rev-vdW-DF2 gives the band of the Hf-Si stretch of Si bonded to three Ge and Hf (mixed with the motion of the slab's own bonds; one mode per cell) at the reacting site after the step Si-H* + HfCl4 → Si-HfCl3* + HCl on H-terminated Si$_{0.5}$Ge$_{0.5}$(100)-(2×1) (one H per dimer atom) (A$_{cell}$ = 1.2 nm²) (remark: not checked against measurements; one random arrangement of the alloy; the product may have lower forms; less sure, as it couples to atoms that were held) a per-cell infrared absorption intensity for light polarized normal to the surface of 5.4 km/mol.